La2Th2O7 in P-4m2, no. 115 was studied in G0W0@r2SCAN, before the exciton, where its computed band gap by G0W0, before the exciton equals 4.52 eV.

LaYO3 in P3m1 was studied in r2SCAN, where its formation energy equals -3.7 eV/atom.

RbCu2VO5 in P4mm was studied in HSE06, where its computed least direct gap equals 3.19 eV.

Mg5AsN2I in P4/mmm, no. 123 was studied in PBE, where its density equals 3.58 g/cm³, its energy above competing phases equals 143 meV/atom and its cohesive energy equals 3.13 eV/atom.

KTaF6 in Fm-3m, no. 225 was studied in r2SCAN0, where its formation energy equals -3.6 eV/atom.

Cu4Mg5S7 in P-3m1, no. 164 was studied in HSE06, where its computed least direct gap equals 2.82 eV.

Within r2SCAN+rVV10, CsLa2I5 in P4/mbm is found to have a formation energy of -1.6 eV/atom.

Nb2OsB2 in P4/mnc, no. 128 was studied in PBE, where its density equals 10.97 g/cm³, its energy above competing phases equals 21 meV/atom, its cohesive energy equals 7.60 eV/atom and its states at Fermi level equals 0.50 per eV per atom.